DFT results

crystal  symmetry  case  functional  remark  result
δ′-NbN  P63/mmc  r2SCAN structure  PBEsol + Boltzmann transport with a constant relaxation time  the same calculation in r2SCAN missed its lab check on Hall coefficients for a constant mean free path; a component's sign depends on the scattering that is assumed  ordinary R_H (B ∥ a, B → 0, 295 K) 2.50 ×10⁻¹⁰ m³/C; weak-field ordinary Hall constant at 295 K for a c-axis field (positive if hole-like) -1.05 ×10⁻¹⁰ m³/C; orientation-averaged normal Hall coefficient at 295 K (low field, negative for n-type conduction) 1.32 ×10⁻¹⁰ m³/C
monoclinic Sc3RhC4  #12  r2SCAN structure, axes c < a < b  LAK + Boltzmann transport with a constant relaxation time  the same calculation in r2SCAN missed its lab check on Hall coefficients for a constant mean free path; so anisotropic that a polycrystal's value can lie far from the mean  orientation-averaged normal Hall coefficient at 295 K (low field, negative for n-type conduction) 11.6 ×10⁻¹⁰ m³/C
cubic Sr (strontium)  #229  r2SCAN structure  r2SCAN + Boltzmann transport with a constant relaxation time  this method missed its lab check on Hall coefficients for a constant mean free path  initial slope dρ_H/dB of the ordinary Hall resistivity at 295 K (negative if electron-like) 13.0 ×10⁻¹⁰ m³/C
face-centered cubic lead  -  r2SCAN structure  r2SCAN + Boltzmann transport with a constant relaxation time  this method missed its lab check on Hall coefficients for a constant mean free path; the mean Hall coefficient's sign depends on the scattering that is assumed  initial slope dρ_H/dB of the ordinary Hall resistivity at 295 K (negative if electron-like) -0.155 ×10⁻¹⁰ m³/C
Nb3Al2C  P4132  r2SCAN structure  r2SCAN + SOC + Boltzmann transport with a constant relaxation time  the same calculation in r2SCAN missed its lab check on Hall coefficients for a constant mean free path  initial slope dρ_H/dB of the ordinary Hall resistivity at 295 K (negative if electron-like) -7.94 ×10⁻¹⁰ m³/C
NiAs-type IrSb  -  r2SCAN structure  r2SCAN + SOC + Boltzmann transport with a constant relaxation time  the same calculation in r2SCAN missed its lab check on Hall coefficients for a constant mean free path; the lattice has imaginary phonons at 295 K in one or more functionals; a component's sign depends on the scattering that is assumed  ordinary R_H (B ∥ a, B → 0, 295 K) 0.529 ×10⁻¹⁰ m³/C; weak-field ordinary Hall constant at 295 K for a c-axis field (positive if hole-like) 1.76 ×10⁻¹⁰ m³/C; orientation-averaged normal Hall coefficient at 295 K (low field, negative for n-type conduction) 0.941 ×10⁻¹⁰ m³/C
orthorhombic YAu  #63  r2SCAN structure, axes a < c < b  PBEsol + Boltzmann transport with a constant mean free path  the same calculation in r2SCAN missed its lab check; the mean Hall coefficient's sign depends on the scattering that is assumed  ordinary R_H (B ∥ a, B → 0, 295 K) -3.18 ×10⁻¹⁰ m³/C; ordinary low-field Hall coefficient R_H for B ∥ b at 295 K (negative for electrons) 0.105 ×10⁻¹⁰ m³/C; weak-field ordinary Hall constant at 295 K for a c-axis field (positive if hole-like) 1.94 ×10⁻¹⁰ m³/C; orientation-averaged normal Hall coefficient at 295 K (low field, negative for n-type conduction) -0.380 ×10⁻¹⁰ m³/C
orthorhombic Fe3Al2Si4  #63  r2SCAN structure, axes a < c < b  PBEsol + Boltzmann transport with a constant mean free path  the same calculation in r2SCAN missed its lab check; so anisotropic that a polycrystal's value can lie far from the mean  ordinary R_H (B ∥ a, B → 0, 295 K) 58.7 ×10⁻¹⁰ m³/C; ordinary low-field Hall coefficient R_H for B ∥ b at 295 K (negative for electrons) 4.01 ×10⁻¹⁰ m³/C; weak-field ordinary Hall constant at 295 K for a c-axis field (positive if hole-like) 5.36 ×10⁻¹⁰ m³/C; orientation-averaged normal Hall coefficient at 295 K (low field, negative for n-type conduction) 22.7 ×10⁻¹⁰ m³/C
ScPdGe  P-62m  r2SCAN structure  r2SCAN + SOC + Boltzmann transport with a constant relaxation time  the same calculation in r2SCAN missed its lab check on Hall coefficients for a constant mean free path  ordinary R_H (B ∥ a, B → 0, 295 K) 1.47 ×10⁻¹⁰ m³/C; weak-field ordinary Hall constant at 295 K for a c-axis field (positive if hole-like) 1.14 ×10⁻¹⁰ m³/C; orientation-averaged normal Hall coefficient at 295 K (low field, negative for n-type conduction) 1.36 ×10⁻¹⁰ m³/C
famatinite-type Cu3AsSe4  -  r2SCAN structure  r2SCAN + SOC + Boltzmann transport with a constant relaxation time  the same calculation in r2SCAN missed its lab check on Hall coefficients for a constant mean free path; a component's sign depends on the scattering that is assumed  ordinary R_H (B ∥ a, B → 0, 295 K) -1.35 ×10⁻¹⁰ m³/C; weak-field ordinary Hall constant at 295 K for a c-axis field (positive if hole-like) -8.11 ×10⁻¹⁰ m³/C; orientation-averaged normal Hall coefficient at 295 K (low field, negative for n-type conduction) -3.60 ×10⁻¹⁰ m³/C
orthorhombic YNiAl3  #62  r2SCAN structure, axes b < a < c  LAK + Boltzmann transport with a constant relaxation time  the same calculation in r2SCAN missed its lab check on Hall coefficients for a constant mean free path; a component's sign depends on the scattering that is assumed; so anisotropic that a polycrystal's value can lie far from the mean  ordinary R_H (B ∥ a, B → 0, 295 K) 4.62 ×10⁻¹⁰ m³/C; ordinary low-field Hall coefficient R_H for B ∥ b at 295 K (negative for electrons) 6.09 ×10⁻¹⁰ m³/C; weak-field ordinary Hall constant at 295 K for a c-axis field (positive if hole-like) 1.50 ×10⁻¹⁰ m³/C; orientation-averaged normal Hall coefficient at 295 K (low field, negative for n-type conduction) 4.07 ×10⁻¹⁰ m³/C
orthorhombic La4Al5Br2  #65  r2SCAN structure, axes c < a < b  PBEsol + Boltzmann transport with a constant mean free path  the same calculation in r2SCAN missed its lab check; so anisotropic that a polycrystal's value can lie far from the mean  ordinary R_H (B ∥ a, B → 0, 295 K) -7.14 ×10⁻¹⁰ m³/C; ordinary low-field Hall coefficient R_H for B ∥ b at 295 K (negative for electrons) 0.395 ×10⁻¹⁰ m³/C; weak-field ordinary Hall constant at 295 K for a c-axis field (positive if hole-like) -3.99 ×10⁻¹⁰ m³/C; orientation-averaged normal Hall coefficient at 295 K (low field, negative for n-type conduction) -3.58 ×10⁻¹⁰ m³/C